Calculated properties

orthorhombic ErPtGa (Pnma) by r2SCAN → free-carrier plasma energy without interband screening 4.33 eV, minimum unscreened plasma energy over polarizations 3.50 eV, ħω of the lowest plasmon 14.69 eV, plasmonic FOM (−Re ε/Im ε) at 633 nm 0.13, αs (opaque sample) 41 %, visible light transmittance of a 10 nm film 36 %
FeCo3Ir4 (I4/mmm) by r2SCAN → free-carrier plasma energy without interband screening 5.97 eV, minimum unscreened plasma energy over polarizations 5.07 eV, plasmonic FOM (−Re ε/Im ε) at 633 nm 0.55, αs (opaque sample) 25 %, visible light transmittance of a 10 nm film 10 %, energy width ΔE of the hyperbolic window 0.00 eV
Sc6Sb5Se (C2/m) by r2SCAN → free-carrier plasma energy without interband screening 3.08 eV, minimum unscreened plasma energy over polarizations 3.03 eV, ħω of the lowest plasmon 15.99 eV, αs (opaque sample) 58 %, visible light transmittance of a 10 nm film 31 %, energy width ΔE of the hyperbolic window 0.00 eV
BaAu2 (I41/amd) by r2SCAN → free-carrier plasma energy without interband screening 3.50 eV, minimum unscreened plasma energy over polarizations 2.77 eV, ħω of the lowest plasmon 7.37 eV, αs (opaque sample) 52 %, visible light transmittance of a 10 nm film 33 %, energy width ΔE of the hyperbolic window 0.00 eV
CaRhGa3 (I4mm) by r2SCAN → free-carrier plasma energy without interband screening 5.74 eV, minimum unscreened plasma energy over polarizations 5.30 eV, ħω of the lowest plasmon 14.02 eV, plasmonic FOM (−Re ε/Im ε) at 633 nm 1.0, αs (opaque sample) 30 %, visible light transmittance of a 10 nm film 32 %
La2Pt4AgSb3 (P-4m2) by r2SCAN → free-carrier plasma energy without interband screening 3.59 eV, minimum unscreened plasma energy over polarizations 2.21 eV, ħω of the lowest plasmon 12.24 eV, αs (opaque sample) 49 %, visible light transmittance of a 10 nm film 29 %, energy width ΔE of the hyperbolic window 0.00 eV
hexagonal CaRu3B2 (P6/mmm) by r2SCAN → free-carrier plasma energy without interband screening 4.69 eV, minimum unscreened plasma energy over polarizations 3.75 eV, ħω of the lowest plasmon 10.19 eV, plasmonic FOM (−Re ε/Im ε) at 633 nm 0.35, αs (opaque sample) 39 %, visible light transmittance of a 10 nm film 40 %
orthorhombic Mg3RhIn (Cmcm) by r2SCAN → free-carrier plasma energy without interband screening 4.43 eV, minimum unscreened plasma energy over polarizations 3.60 eV, ħω of the lowest plasmon 12.30 eV, plasmonic FOM (−Re ε/Im ε) at 633 nm 0.41, αs (opaque sample) 37 %, visible light transmittance of a 10 nm film 28 %